Simulation summary

With r2SCAN meta-GGA, we obtain for a Cu(Fe) center in FeRhNi2 [P4/mmm] (with 25% copper) a near-Fermi-level density of states (DOS, window half-width ≈ 0.4 eV) of 0.806 states/eV per atom, a spin polarisation near the Fermi level of -43.56 %, a net μ_spin per cell of 18.82 μB and a highest spin moment of any atom of 3.277 μB.